Cd2P6O17 (P21/c), indium substituting for cadmium, in the growth that favours it most by r2SCAN with HSE06 band edges (remark: By its imaginary polar vibration the perfect crystal would distort at 0 K, and these numbers are for the undistorted form) → energy of formation for net charge +1 with the electron chemical potential at the VBM -2.98 eV, energy of formation for net charge 0 with the electron chemical potential at the VBM 2.06 eV, energy of formation for net charge -1 with the electron chemical potential at the VBM 6.82 eV